First-principles data

Crystal	Case	Functional	Remark	Result
β-Si3N4(0001) with 6.0 OH and 6.0 NH per nm²	pyridine adsorbed, 1.50 nm² cell	transition-state theory on rev-vdW-DF2//r²SCAN+rVV10	not checked against measurements; the slab has a lower form	Arrhenius E_a for molecular desorption at 250 °C 0.68 eV; log10 of the rate constant for non-dissociative desorption in s⁻¹ at 150 °C 8.3; log10 of the rate constant for non-dissociative desorption in s⁻¹ at 250 °C 9.9; log10 of the rate constant for non-dissociative desorption in s⁻¹ at 350 °C 10.9; log10 of the rate constant for non-dissociative desorption in s⁻¹ at 450 °C 11.6
clean (0001) surface of ruthenium	RuO4 adsorbed on a full inhibitor layer of 2,2,6,6-tetramethyl-3,5-heptanedione (enol) (bound by Hthd → C11H19O2* + ½ H2; 1.9 per nm²), less one molecule per cell,, 1.57 nm² periodic slab model	transition-state theory on optB88-vdW//r²SCAN+rVV10	not checked against measurements; the adsorbed precursor has a lower state, perhaps behind a barrier; with estimated vibrations	Arrhenius E_a for molecular desorption at 250 °C 4.52 eV; log10 of the rate constant for non-dissociative desorption in s⁻¹ at 150 °C -36.1; log10 of the rate constant for non-dissociative desorption in s⁻¹ at 250 °C -25.8; log10 of the rate constant for non-dissociative desorption in s⁻¹ at 350 °C -18.8
amorphous Al2O3 with 7.2 OH per nm²	Mo(CO)6 adsorbed on a full inhibitor layer of CF3COOH (bound by CF3COOH + OH* → C2O2F3* + H2O; 3.6 per nm²), less one molecule per cell,, 1.11 nm² cell	transition-state theory on optB88-vdW//r²SCAN+rVV10	not checked against measurements; one patch of a glass that a learned potential made; the slab has a lower form; with estimated vibrations	Arrhenius E_a for molecular desorption at 250 °C 1.11 eV; log10 of the rate constant for non-dissociative desorption in s⁻¹ at 150 °C 3.4; log10 of the rate constant for non-dissociative desorption in s⁻¹ at 250 °C 6.0; log10 of the rate constant for non-dissociative desorption in s⁻¹ at 350 °C 7.7
a-SiO₂ slab with 4.1 surface OH per nm²	triethylaluminium adsorbed on a full inhibitor layer of (dimethylamino)trimethylsilane (bound by SiMe3(NMe2) + H* → SiC3H9* + C2H7N; 2.8 per nm²), 1.45 nm² periodic slab model	transition-state theory on rev-vdW-DF2//r²SCAN+rVV10	not checked against measurements; one patch of a glass that a learned potential made; the slab has a lower form; with estimated vibrations	Arrhenius E_a for molecular desorption at 250 °C 0.47 eV; log10 of the rate constant for non-dissociative desorption in s⁻¹ at 150 °C 11.8; log10 of the rate constant for non-dissociative desorption in s⁻¹ at 250 °C 13.0
clean (110) surface of molybdenum	bis(cyclopentadienyl)dihydridomolybdenum adsorbed on a full inhibitor layer of bis(dimethylamino)dimethylsilane (bound by SiMe2(NMe2)2 → SiC6H17N2* + ½ H2; 2.0 per nm²), less one molecule per cell,, 1.54 nm² periodic slab model	transition-state theory on r²SCAN+rVV10	not checked against measurements; with estimated vibrations	Arrhenius E_a for molecular desorption at 250 °C 2.40 eV; log10 of the pre-exponential for desorption of the adsorbed molecule without reaction, in s⁻¹, at 250 °C 18.5; log10 of the rate constant for non-dissociative desorption in s⁻¹ at 150 °C -10.2; log10 of the rate constant for non-dissociative desorption in s⁻¹ at 250 °C -4.7; log10 of the rate constant for non-dissociative desorption in s⁻¹ at 350 °C -1.0
Co native oxide surface model: wurtzite CoO(0001), 5.7 OH/nm², all bridging	tetrakis(dimethylamido)hafnium adsorbed on a full inhibitor layer of aniline (bound by aniline + OH* → C6H6N* + H2O; 3.6 per nm²), less one molecule per cell,, 1.40 nm² periodic slab model	transition-state theory on rev-vdW-DF2//r²SCAN+rVV10	not checked against measurements; this method nearly closes the oxide's gap; with estimated vibrations	Arrhenius E_a for molecular desorption at 250 °C 0.77 eV; log10 of the rate constant for non-dissociative desorption in s⁻¹ at 150 °C 9.9; log10 of the rate constant for non-dissociative desorption in s⁻¹ at 250 °C 11.7; log10 of the rate constant for non-dissociative desorption in s⁻¹ at 350 °C 12.9
a-TiO₂ slab with 4.1 surface OH per nm²	TiCl4 adsorbed on a full inhibitor layer of butanethiol (bound by BuSH + OH* → C4H9S* + H2O; 2.7 per nm²), 1.46 nm² periodic slab model	transition-state theory on rev-vdW-DF2//r²SCAN+rVV10	not checked against measurements; one patch of a glass that a learned potential made; with estimated vibrations	Arrhenius E_a for molecular desorption at 250 °C 1.32 eV; log10 of the rate constant for non-dissociative desorption in s⁻¹ at 150 °C 1.4; log10 of the rate constant for non-dissociative desorption in s⁻¹ at 250 °C 4.5; log10 of the rate constant for non-dissociative desorption in s⁻¹ at 350 °C 6.5
hydroxylated monoclinic ZrO2(-111), with 4.5 bridging OH per nm²	MoCl5 adsorbed on a full inhibitor layer of butylphosphonic acid (bound by BuPO3H2 + OH* → PC4H10O3* + H2O; 4.5 per nm²), less one molecule per cell,, 1.33 nm² cell	transition-state theory on HSE06-D3(BJ)//r²SCAN+rVV10	not checked against measurements; the reference layer relaxed to a lower form; with estimated vibrations	Arrhenius E_a for molecular desorption at 400 °C 0.69 eV; log10 of the rate constant for non-dissociative desorption in s⁻¹ at 250 °C 9.9; log10 of the rate constant for non-dissociative desorption in s⁻¹ at 400 °C 11.4; log10 of the rate constant for non-dissociative desorption in s⁻¹ at 550 °C 12.3
bare TiN(100)	RuO4 adsorbed on a full inhibitor layer of isopropanol (bound by iPrOH → C3H7O* + ½ H2; 5.0 per nm²), 1.78 nm² cell	transition-state theory on r²SCAN+rVV10	not checked against measurements; with estimated vibrations	Arrhenius E_a for molecular desorption at 250 °C 5.01 eV; log10 of the pre-exponential for desorption of the adsorbed molecule without reaction, in s⁻¹, at 250 °C 17.8; log10 of the rate constant for non-dissociative desorption in s⁻¹ at 150 °C -42.0; log10 of the rate constant for non-dissociative desorption in s⁻¹ at 250 °C -30.5; log10 of the rate constant for non-dissociative desorption in s⁻¹ at 350 °C -22.8
a-Ta₂O₅ slab with 4.7 surface OH per nm²	MoO2Cl2 adsorbed on a full inhibitor layer of acetic acid (bound by AcOH + OH* → C2H3O2* + H2O; 3.9 per nm²), less one molecule per cell,, 1.27 nm² periodic slab model	transition-state theory on rev-vdW-DF2//r²SCAN+rVV10	not checked against measurements; one patch of a glass that a learned potential made; the slab has a lower form; with estimated vibrations	Arrhenius E_a for molecular desorption at 400 °C 1.44 eV; log10 of the rate constant for non-dissociative desorption in s⁻¹ at 250 °C 4.9; log10 of the rate constant for non-dissociative desorption in s⁻¹ at 400 °C 8.0; log10 of the rate constant for non-dissociative desorption in s⁻¹ at 550 °C 10.0
clean (110) surface of tungsten	bis(ethylcyclopentadienyl)ruthenium adsorbed on a full inhibitor layer of 3-hexyne (bound by hexyne → C6H9* + ½ H2; 3.4 per nm²), less one molecule per cell,, 1.48 nm² periodic slab model	transition-state theory on optB88-vdW//r²SCAN+rVV10	not checked against measurements; with estimated vibrations	Arrhenius E_a for molecular desorption at 250 °C 0.95 eV; log10 of the rate constant for non-dissociative desorption in s⁻¹ at 150 °C 6.9; log10 of the rate constant for non-dissociative desorption in s⁻¹ at 250 °C 9.1; log10 of the rate constant for non-dissociative desorption in s⁻¹ at 350 °C 10.5
amorphous HfO2 with 6.7 OH per nm²	MoCl5 adsorbed on a full inhibitor layer of acetic acid (bound by AcOH + OH* → C2H3O2* + H2O; 6.7 per nm²), 1.19 nm² cell	transition-state theory on HSE06-D3(BJ)//r²SCAN+rVV10	not checked against measurements; one patch of a glass that a learned potential made; with estimated vibrations	Arrhenius E_a for molecular desorption at 400 °C 1.35 eV; log10 of the rate constant for non-dissociative desorption in s⁻¹ at 250 °C 6.1; log10 of the rate constant for non-dissociative desorption in s⁻¹ at 400 °C 9.0; log10 of the rate constant for non-dissociative desorption in s⁻¹ at 550 °C 10.8
AlN(0001) with a mixed 3:1 NH₂:NH₃ termination, one group on every top Al atom	(ethylcyclopentadienyl)(pyrrolyl)ruthenium adsorbed, 1.00 nm² periodic slab model	transition-state theory on rev-vdW-DF2//r²SCAN+rVV10	not checked against measurements; the polar slab has an unscreened field	Arrhenius E_a for molecular desorption at 250 °C 0.60 eV; log10 of the rate constant for non-dissociative desorption in s⁻¹ at 150 °C 10.6; log10 of the rate constant for non-dissociative desorption in s⁻¹ at 250 °C 12.0; log10 of the rate constant for non-dissociative desorption in s⁻¹ at 350 °C 12.9
amorphous MoO3 with 4.1 OH per nm² (a model of molybdenum's native oxide)	MoO2Cl2 adsorbed on a full inhibitor layer of butanethiol (bound by BuSH + OH* → C4H9S* + H2O; 4.1 per nm²), 1.46 nm² cell	transition-state theory on HSE06-D3(BJ)//r²SCAN+rVV10	not checked against measurements; one patch of a glass that a learned potential made; with estimated vibrations	Arrhenius E_a for molecular desorption at 400 °C 0.58 eV; log10 of the rate constant for non-dissociative desorption in s⁻¹ at 250 °C 10.8; log10 of the rate constant for non-dissociative desorption in s⁻¹ at 400 °C 12.1; log10 of the rate constant for non-dissociative desorption in s⁻¹ at 550 °C 12.9
clean (0001) surface of cobalt	tricarbonyl(trimethylenemethane)ruthenium adsorbed on a full inhibitor layer of (dimethylamino)trimethylsilane (bound by SiMe3(NMe2) → SiC5H14N* + ½ H2; 2.0 per nm²), less one molecule per cell,, 1.47 nm² periodic slab model	transition-state theory on r²SCAN+rVV10	not checked against measurements; with estimated vibrations	Arrhenius E_a for molecular desorption at 250 °C 3.25 eV; log10 of the pre-exponential for desorption of the adsorbed molecule without reaction, in s⁻¹, at 250 °C 18.2; log10 of the rate constant for non-dissociative desorption in s⁻¹ at 150 °C -20.6; log10 of the rate constant for non-dissociative desorption in s⁻¹ at 250 °C -13.2; log10 of the rate constant for non-dissociative desorption in s⁻¹ at 350 °C -8.1
clean (111) surface of copper	tricarbonyl(trimethylenemethane)ruthenium adsorbed on a full inhibitor layer of trichloro(propyl)silane (bound by Si(nPr)Cl3 → SiC3H7Cl2* + Cl*; 2.0 per nm²), less one molecule per cell,, 1.48 nm² periodic slab model	transition-state theory on r²SCAN+rVV10	not checked against measurements; with estimated vibrations	Arrhenius E_a for molecular desorption at 250 °C 1.26 eV; log10 of the pre-exponential for desorption of the adsorbed molecule without reaction, in s⁻¹, at 250 °C 17.6; log10 of the rate constant for non-dissociative desorption in s⁻¹ at 150 °C 2.6; log10 of the rate constant for non-dissociative desorption in s⁻¹ at 250 °C 5.5; log10 of the rate constant for non-dissociative desorption in s⁻¹ at 350 °C 7.4
Cu₂O(100) slab with 5.6 bridge-bonded OH per nm² (native Cu oxide model)	MoCl5 adsorbed on a full inhibitor layer of butanethiol (bound by BuSH + OH* → C4H9S* + H2O; 5.6 per nm²), 1.43 nm² periodic slab model	transition-state theory on HSE06-D3(BJ)//r²SCAN+rVV10	not checked against measurements; its electronic state is in doubt; the adsorbed precursor is ionized, so this holds only at about one per cell; with estimated vibrations	Arrhenius E_a for molecular desorption at 400 °C 0.54 eV; log10 of the rate constant for non-dissociative desorption in s⁻¹ at 250 °C 11.3; log10 of the rate constant for non-dissociative desorption in s⁻¹ at 400 °C 12.5; log10 of the rate constant for non-dissociative desorption in s⁻¹ at 550 °C 13.2